{"formula": "low-density a-InGaZnO4 (ρ = 5.24 g/cm³)", "case": "O atom (bonded to 3 Ga; to 3 Ga and 1 Zn without the defect; 3.61 Å from the defect) at an O vacancy (charge +2; the missing O was bonded to 2 In and 2 Zn; nearest metals In at 2.4 Å, Zn at 2.4 Å, Zn at 2.5 Å, In at 2.7 Å and Ga at 3.4 Å)", "xc": "HSE06 on r2SCAN geometries", "remark": "such values missed their lab check; a learned potential made the glass", "NQCC C_Q for ¹⁷O [MHz]": -3.65}
{"formula": "solid Al3(NMe2)3H6", "case": "molecular solid crystallizing in P21/c, primitive cell containing 4 formula units", "xc": "r2SCAN-D4//rev-vdW-DF2", "remark": "the same calculation in rev-vdW-DF2 missed its lab check on differences between like compounds; melting and decomposition are ignored; this method overstates metal-organics' vapor pressures, on average over tenfold", "log10 of the vapor pressure in Pa at 25 °C": -0.7, "log10 of the vapor pressure in Pa at 100 °C": 2.4, "log10 of the vapor pressure in Pa at 150 °C": 3.8, "log10 of the vapor pressure in Pa at 200 °C": 5.0, "sublimation temperature T_sub at a vapour pressure of 1 mmHg [K]": 365}